DFT results

Within DFT (r2SCAN), Ba2 Ni5 Zn12 (R3̄m, #166) is found to have a closest Ni–Ni contact distance of 2.42 Å, a minimum Ni–Zn interatomic distance of 2.47 Å and a minimum Ba–Zn interatomic distance of 3.17 Å. Nb2 V2 W3 (C2/m, #12) was studied in DFT (r2SCAN), where its closest W–W contact distance equals 2.67 Å, its minimum V–W interatomic distance equals 2.68 Å and its minimum Nb–W interatomic distance equals 2.72 Å. Within DFT (r2SCAN), BaGeO3 (C2/c) is found to have a minimum Ge–O interatomic distance of 1.71 Å and a minimum Ba–O interatomic distance of 2.64 Å. Cl8 K2 Se1 (C2/m, #12) was studied in r2SCAN+rVV10, where its closest Cl–Cl contact distance equals 2.04 Å, its minimum Se–Cl interatomic distance equals 2.39 Å and its minimum K–Cl interatomic distance equals 3.14 Å. Cs1 F6 Ir1 Ni1 (Imma, #74) was studied in r2SCAN+U, where its minimum Ni–F interatomic distance equals 1.97 Å, its minimum Ir–F interatomic distance equals 2.00 Å and its minimum Cs–F interatomic distance equals 3.09 Å. Within DFT (r2SCAN), Ga1 La3 Rh1 (C2/m, #12) is found to have a closest Ga–Ga contact distance of 2.62 Å and a minimum La–Rh interatomic distance of 2.71 Å. Sr8 Y1 (I4/mmm, #139) was studied in DFT (r2SCAN), where its closest Sr–Sr contact distance equals 3.93 Å and its minimum Sr–Y interatomic distance equals 4.00 Å. Within DFT (r2SCAN), MgHf4In5 (P4/mmm) is found to have a minimum Hf–In interatomic distance of 3.10 Å, a closest Hf–Hf contact distance of 3.11 Å, a closest In–In contact distance of 3.11 Å and a closest Mg–Mg contact distance of 3.11 Å. Within DFT (r2SCAN), Mg1 Pd14 Ta1 (P4/mmm, #123) is found to have a minimum Ta–Pd interatomic distance of 2.72 Å, a closest Pd–Pd contact distance of 2.74 Å and a minimum Mg–Pd interatomic distance of 2.76 Å. Within DFT (r2SCAN), Cd1 Er1 Np1 O6 (P4₂nm, #102) is found to have a minimum Np–O interatomic distance of 2.01 Å, a minimum Er–O interatomic distance of 2.20 Å and a minimum Cd–O interatomic distance of 2.26 Å. O6 Pd1 Sc1 Sr2 (P2₁/c, #14) was studied in DFT (r2SCAN), where its minimum Pd–O interatomic distance equals 1.96 Å, its minimum Sc–O interatomic distance equals 2.06 Å and its minimum Sr–O interatomic distance equals 2.56 Å. Within DFT (r2SCAN), Ca2 Ga12 Pt7 (P6̄, #174) is found to have a minimum Pt–Ga interatomic distance of 2.50 Å, a minimum Ca–Ga interatomic distance of 3.16 Å and a minimum Ca–Pt interatomic distance of 3.16 Å.